{"compound": "amorphous silicon germanium aluminum oxide (Ge/(Si+Ge+Al) = 0.16, Al/(Si+Ge+Al) = 0.06)", "method": "r2SCAN with HSE06's shift", "remark": "a learned potential made the glass", "calculated Tauc gap [eV]": 6.10, "n (λ = 633 nm)": 1.499}
{"compound": "amorphous HfLaYTiOx (Hf:La:Y:Ti = 35:25:25:15)", "method": "r2SCAN+rVV10", "remark": "a learned potential made the glass", "mass per unit volume [g/cm³]": 6.827, "Young's modulus [GPa]": 119, "average cation CN": 6.48, "average nearest-neighbor bond length [angstrom]": 2.243, "E_form [eV/atom]": -3.74}